Computed values

A Cl atom (bonded to Cu of the surface) of reacted SiHCl3 (split into Cl2HSi (on Cu and O) and Cl (on Cu)) on clean (111) surface of Cu$_2$O (adsorbed at a surface density of 0.81 × 10¹⁴ per cm²) was studied in r2SCAN on r2SCAN+rVV10 geometries (remark: another termination may be more stable; the surface is metastable, as it has a lower form; includes a rearrangement of the slab; other products may be lower), where its ground-state QTAIM charge of Cl equals -0.58 e, its QTAIM charge of Cl in the presence of the core hole, including the hole's charge equals 0.04 e and its adsorbate Bader electron gain in the core-hole state (overstates charge transfer) equals 0.33.
A surface Cl atom (bonded to Si of the adsorbate; 2.4 Å above the adsorbate-free surface's top heavy atom) beside reacted trisilylamine (split into ClH8NSi3 (with Cl from the slab, with no bond to the surface) and H (on Ge)) on chlorine-passivated Si$_{0.5}$Ge$_{0.5}$(100)-2×1 surface (one Cl on each dimer atom) (adsorbed at a surface density of 0.82 × 10¹⁴ per cm²) was studied in r2SCAN on r2SCAN+rVV10 geometries (remark: one random arrangement of the alloy; other products may be lower), where its ground-state QTAIM charge of Cl equals -0.77 e and its QTAIM charge of Cl in the presence of the core hole, including the hole's charge equals 0.01 e.
Within r2SCAN on r2SCAN+rVV10 geometries, a Cl atom (in Cl3Hf; bonded to Hf; Cl-Hf 2.37 Å) of the adsorbed product of the step HfCl4 → HfCl3* + Cl* on clean (0001) surface of α-quartz SiO$_2$, reconstructed into siloxane bridges (adsorbed at a surface density of 0.70 × 10¹⁴ per cm²) (remark: the product may have lower forms) is found to have a ground-state QTAIM charge of Cl of -0.63 e, a QTAIM charge of Cl in the presence of the core hole, including the hole's charge of 0.09 e and an adsorbate Bader electron gain in the core-hole state (overstates charge transfer) of 0.15.
Within r2SCAN on r2SCAN+rVV10 geometries, a Cl atom (bonded to Al, and to Al of the surface; one of 2 alike) of intact adsorbed AlMeCl2 on clean α-Al$_2$O$_3$(0001) slab (adsorbed at a surface density of 0.73 × 10¹⁴ per cm²) is found to have a ground-state QTAIM charge of Cl of -0.83 e, a QTAIM charge of Cl in the presence of the core hole, including the hole's charge of -0.02 e and an adsorbate Bader electron gain in the core-hole state (overstates charge transfer) of 0.16.
A Cl atom (in Cl3Mo; bonded to Mo) of reacted MoCl5 (split into Cl3Mo (on Si and Ti) and 2 × Cl (on Ti)) on bare C54-phase TiSi$_2$(001) (adsorbed at a surface density of 0.64 × 10¹⁴ per cm²) was studied in r2SCAN on r2SCAN+rVV10 geometries (remark: the thin slab distorts; the surface is metastable, as it has a lower form; may be in another magnetic state; other products may be lower), where its ground-state QTAIM charge of Cl equals -0.58 e, its QTAIM charge of Cl in the presence of the core hole, including the hole's charge equals 0.01 e and its adsorbate Bader electron gain in the core-hole state (overstates charge transfer) equals 0.76.
Within r2SCAN on r2SCAN+rVV10 geometries, a Cl atom (in CH3AlCl; bonded to Al, and to Zr of the surface) of the adsorbed product of the step O-H* + AlMe2Cl → O-AlMeCl* + CH4 on hydroxylated monoclinic ZrO$_2$ ($\bar{1}$11) facet with 4.5 μ-OH groups per nm² (adsorbed at a surface density of 0.75 × 10¹⁴ per cm²) (remark: the product may have lower forms) is found to have a ground-state QTAIM charge of Cl of -0.80 e, a QTAIM charge of Cl in the presence of the core hole, including the hole's charge of -0.01 e and an adsorbate Bader electron gain in the core-hole state (overstates charge transfer) of 0.18.
Within r2SCAN on r2SCAN+rVV10 geometries, a Cl atom (in Cl2HSi; bonded to Si; Cl-Si 2.03 Å) of reacted SiHCl3 (split into Cl2HSi (on O) and Cl (on Zn)) on fluorinated ZnO(10$\bar{1}$0) surface of wurtzite, 11.9 F per nm² (adsorbed at a surface density of 0.75 × 10¹⁴ per cm²) (remark: the surface is metastable, as it has a lower form; other products may be lower) is found to have a ground-state QTAIM charge of Cl of -0.72 e, a QTAIM charge of Cl in the presence of the core hole, including the hole's charge of 0.03 e and an adsorbate Bader electron gain in the core-hole state (overstates charge transfer) of 0.14.
Within r2SCAN on r2SCAN+rVV10 geometries, a Cl atom (bonded to Cl) of intact adsorbed Cl2 on clean monoclinic HfO$_2$($\bar{1}$11) surface (adsorbed at a surface density of 0.76 × 10¹⁴ per cm²) (remark: at best metastable, as a reacted form is lower; less sure, as electrons probably drifted into a level that the hole pulls down) is found to have a QTAIM charge of Cl in the presence of the core hole, including the hole's charge of 0.30 e and an adsorbate Bader electron gain in the core-hole state (overstates charge transfer) of 0.57.
Cl$_\text{Te}$-V$_\text{Cd}$ in CdTe (charge -1, atom: Cl with 3 Cd at 2.74 Å, part of the defect) was studied in DFT-r2SCAN, where its Cl Bader charge q (ground state) equals -0.67 e.
A Cl atom (in ClSn; bonded to Sn, and to Ta of the surface) of reacted SnCl4 (split into Cl2Sn (on Ta) and 2 × Cl (on Ta)) on distorted, bare (100) slab of cubic TaN (adsorbed at a surface density of 0.65 × 10¹⁴ per cm²) was studied in r2SCAN on r2SCAN+rVV10 geometries (remark: the thin slab distorts; the surface is metastable, as it has a lower form; other products may be lower), where its ground-state QTAIM charge of Cl equals -0.66 e, its QTAIM charge of Cl in the presence of the core hole, including the hole's charge equals -0.03 e and its adsorbate Bader electron gain in the core-hole state (overstates charge transfer) equals 0.55.
A Cl atom (bonded to Hf, and to Si of the surface; one of 2 alike) of intact adsorbed HfCl4 on β-Si$_3$N$_4$ (10$\bar{1}$0) surface without adsorbates (adsorbed at a surface density of 0.76 × 10¹⁴ per cm²) was studied in r2SCAN on r2SCAN+rVV10 geometries (remark: partly dissociated, with a bond stretched by over 18%; at best metastable, as a reacted form is lower), where its ground-state QTAIM charge of Cl equals -0.72 e, its QTAIM charge of Cl in the presence of the core hole, including the hole's charge equals 0.00 e and its adsorbate Bader electron gain in the core-hole state (overstates charge transfer) equals 0.22.
A Cl atom (bonded to Si of the surface; one of 2 alike) of reacted NbCl5 (split into Cl3Nb (on Co and Si) and 2 × Cl (on Si)) on bare CoSi2(111), ending in a Si-Co-Si trilayer (coverage 0.91 per nm²) was studied in r2SCAN on r2SCAN+rVV10 geometries (remark: other products may be lower), where its ground-state QTAIM charge of Cl equals -0.71 e, its QTAIM charge of Cl in the presence of the core hole, including the hole's charge equals -0.06 e and its adsorbate Bader electron gain in the core-hole state (overstates charge transfer) equals 0.48.
A Cl atom (in Cl4Si2; bonded to Si; one of 2 alike) of reacted Si2Cl6 (split into Cl4Si2 (on La and O) and 2 × Cl (on La)) on pristine hexagonal La$_2$O$_3$(0001) (adsorbed at a surface density of 0.83 × 10¹⁴ per cm²) was studied in r2SCAN on r2SCAN+rVV10 geometries (remark: other products may be lower), where its ground-state QTAIM charge of Cl equals -0.74 e and its highest minus lowest initial-state Cl 2p3/2 core-level shift (CLS) among like atoms equals 0.14 eV.
The point defect Cl$_\text{i}$ in Ni$_2$Al$_3$ [P$\bar{3}$m1, No. 164] (a further low-energy position, kick-out configuration with Cl in place of Ni and host Ni off its regular sites, Cl neighboring 4 Al and lying 0.69 Å off the closest ideal Ni site) was studied in DFT-r2SCAN, where its q$_{Bader}$(Cl) equals -1.18 e and its Cl Bader volume equals 21.0 Å3.
Within r2SCAN on r2SCAN+rVV10 geometries, a Cl atom (in ClMoO2; bonded to Mo) of the adsorbed product of the step S-H* + MoO2Cl2 → S-MoO2Cl* + HCl on germanium (100) surface (2×1) whose dimers each carry one hydrogen atom and one SH group, with all the groups on the same side of the row (adsorbed at a surface density of 0.78 × 10¹⁴ per cm²) (remark: the product may have lower forms; less sure, as electrons probably drifted into a level that the hole pulls down) is found to have a QTAIM charge of Cl in the presence of the core hole, including the hole's charge of 0.06 e and an adsorbate Bader electron gain in the core-hole state (overstates charge transfer) of 0.37.
Within r2SCAN on r2SCAN+rVV10 geometries, a Cl atom (in Cl3MoO; bonded to Mo, and to Ir of the surface) of reacted MoOCl4 (split into Cl3MoO (on Ir and O) and Cl (on Ir)) on (111) surface of iridium with 25% of its fcc hollows occupied by oxygen in a 2×2 superstructure (adsorbed at a surface density of 0.98 × 10¹⁴ per cm²) (remark: other products may be lower) is found to have a ground-state QTAIM charge of Cl of -0.45 e, a QTAIM charge of Cl in the presence of the core hole, including the hole's charge of 0.03 e and an adsorbate Bader electron gain in the core-hole state (overstates charge transfer) of 0.71.
Within r2SCAN on r2SCAN+rVV10 geometries, a Cl atom (bonded to Hf, and to C of the surface) of intact adsorbed HfCl4 on symmetrically dimerized bare diamond(100)(2×1) surface (adsorbed at a surface density of 0.99 × 10¹⁴ per cm²) (remark: a lower magnetic state wasn't used) is found to have a ground-state QTAIM charge of Cl of -0.30 e, a QTAIM charge of Cl in the presence of the core hole, including the hole's charge of 0.18 e and an adsorbate Bader electron gain in the core-hole state (overstates charge transfer) of 0.39.